Simulation summary

## near-interface Ga dangling bond with three N back-bonds at HfO2/GaN(0001), HfO2/GaN interface 1, gallium-polar (0001) orientation of the GaN, 0.7 Å into the GaN
TASK results
remark: one site in one model; the same calculation in HSE06 failed its lab check on Si and SiC
effective correlation energy U_eff at charge state 0: 0.67 eV